First-principles data

Compound & Symmetry & Method & Result \\
\hline
gaudefroyite (Ca$_{4}$Mn$_{3}$O$_{3}$(BO$_{3}$)$_{3}$(CO$_{3}$)) & - & r2SCAN+U & principal EFG component V$_{zz}$ at the Mn site -1.46 ×10²¹ V/m²; η of the EFG at Mn 0.71; absolute value of the nuclear quadrupole coupling constant of manganese 11.7 MHz; highest-frequency Mn NQR line 3.23 MHz; principal EFG component V$_{zz}$ at the B site 2.65 ×10²¹ V/m²; η of the EFG at B 0.08 \\
Sr6Ag2NS & P21/c & r2SCAN+rVV10 & principal EFG component V$_{zz}$ at the Ag site -4.13 ×10²¹ V/m²; η of the EFG at Ag 0.55; principal EFG component V$_{zz}$ at the N site -0.47 ×10²¹ V/m²; η of the EFG at N 0.60; absolute value of the nuclear quadrupole coupling constant of nitrogen 0.234 MHz; highest-frequency N NQR line 0.211 MHz \\
C4H8ClN & P21/c & r2SCAN+rVV10 & principal EFG component V$_{zz}$ at the N site 2.43 ×10²¹ V/m²; η of the EFG at N 0.04; absolute value of the nuclear quadrupole coupling constant of nitrogen 1.20 MHz; highest-frequency N NQR line 0.911 MHz; principal EFG component V$_{zz}$ at the Cl site -2.31 ×10²¹ V/m²; η of the EFG at Cl 0.80 \\
Tl2Ag2UTe4 & #12 & r2SCAN+rVV10 & principal EFG component V$_{zz}$ at the Tl site 4.06 ×10²¹ V/m²; η of the EFG at Tl 0.57; principal EFG component V$_{zz}$ at the Ag site -0.93 ×10²¹ V/m²; η of the EFG at Ag 0.62 \\
Ta$_{3}$Nb$_{2}$Al & Cmmm & r2SCAN meta-GGA & principal EFG component V$_{zz}$ at the Nb site -3.37 ×10²¹ V/m²; η of the EFG at Nb 0.44; absolute value of the nuclear quadrupole coupling constant of niobium 26.0 MHz; highest-frequency Nb NQR line 4.27 MHz; principal EFG component V$_{zz}$ at the Al site 0.76 ×10²¹ V/m²; η of the EFG at Al 0.86 \\
LiGdW$_{2}$O$_{8}$ & P2/c & r2SCAN meta-GGA & principal EFG component V$_{zz}$ at the Li site 0.124 ×10²¹ V/m²; η of the EFG at Li 0.79; absolute value of the nuclear quadrupole coupling constant of lithium 0.120 MHz; highest-frequency Li NQR line 0.066 MHz; principal EFG component V$_{zz}$ at the Gd site 14.0 ×10²¹ V/m²; η of the EFG at Gd 0.87 \\
La$_{2}$PTe & R3m & r2SCAN+rVV10 & principal EFG component V$_{zz}$ at the P site 0.45 ×10²¹ V/m²; η of the EFG at P 0.00; principal EFG component V$_{zz}$ at the Te site 2.83 ×10²¹ V/m²; η of the EFG at Te 0.00 \\
Nd$_{2}$TeS$_{2}$ & P$\bar{3}$m1 & r2SCAN+rVV10 & principal EFG component V$_{zz}$ at the Te site -2.61 ×10²¹ V/m²; η of the EFG at Te 0.00; principal EFG component V$_{zz}$ at the S site -0.86 ×10²¹ V/m²; η of the EFG at S 0.00; absolute value of the nuclear quadrupole coupling constant of sulfur 1.45 MHz; highest-frequency S NQR line 0.724 MHz \\
C12H24Br2N6S3Zn & R3 & r2SCAN+rVV10 & principal EFG component V$_{zz}$ at the Zn site 2.78 ×10²¹ V/m²; η of the EFG at Zn 0.00; absolute value of the nuclear quadrupole coupling constant of zinc 8.19 MHz; highest-frequency Zn NQR line 2.46 MHz; principal EFG component V$_{zz}$ at the S site 21.5 ×10²¹ V/m²; η of the EFG at S 0.43 \\
C$_{38}$H$_{32}$F$_{2}$N$_{2}$Si$_{2}$ & P$\bar{1}$ & r2SCAN+rVV10 & principal EFG component V$_{zz}$ at the F site 10.6 ×10²¹ V/m²; η of the EFG at F 0.02 \\
SrAu$_{5}$Al & I$\bar{4}$m2 & r2SCAN meta-GGA & principal EFG component V$_{zz}$ at the Sr site -1.04 ×10²¹ V/m²; η of the EFG at Sr 0.00; absolute value of the nuclear quadrupole coupling constant of strontium 7.64 MHz; highest-frequency Sr NQR line 1.27 MHz; principal EFG component V$_{zz}$ at the Al site -1.28 ×10²¹ V/m²; η of the EFG at Al 0.00 \\
C$_{2}$HO$_{2}$Cl$_{3}$ & P2$_{1}$/c & r2SCAN+rVV10 & principal EFG component V$_{zz}$ at the H site 2.33 ×10²¹ V/m²; η of the EFG at H 0.15; absolute value of the nuclear quadrupole coupling constant of hydrogen 0.161 MHz; highest-frequency H NQR line 0.127 MHz \\
KLiCdO2 & C2/m & r2SCAN meta-GGA & principal EFG component V$_{zz}$ at the K site 1.68 ×10²¹ V/m²; η of the EFG at K 0.19; absolute value of the nuclear quadrupole coupling constant of potassium 2.45 MHz; highest-frequency K NQR line 1.23 MHz; principal EFG component V$_{zz}$ at the Li site -0.101 ×10²¹ V/m²; η of the EFG at Li 0.63 \\
Ca$_{3}$PtAl$_{3}$Si$_{2}$ & P$\bar{6}$2m & r2SCAN meta-GGA & principal EFG component V$_{zz}$ at the Ca site -0.51 ×10²¹ V/m²; η of the EFG at Ca 0.95; absolute value of the nuclear quadrupole coupling constant of calcium 0.504 MHz; highest-frequency Ca NQR line 0.098 MHz; principal EFG component V$_{zz}$ at the Al site -1.82 ×10²¹ V/m²; η of the EFG at Al 0.50 \\
HgCdGeSe$_{4}$ & I$\bar{4}$ & r2SCAN+rVV10 & principal EFG component V$_{zz}$ at the Se site 25.1 ×10²¹ V/m²; η of the EFG at Se 0.59 \\
SrRhZn$_{3}$ & P4/nmm & r2SCAN meta-GGA & principal EFG component V$_{zz}$ at the Sr site 4.50 ×10²¹ V/m²; η of the EFG at Sr 0.00; absolute value of the nuclear quadrupole coupling constant of strontium 33.2 MHz; highest-frequency Sr NQR line 5.53 MHz; principal EFG component V$_{zz}$ at the Rh site -4.29 ×10²¹ V/m²; η of the EFG at Rh 0.00 \\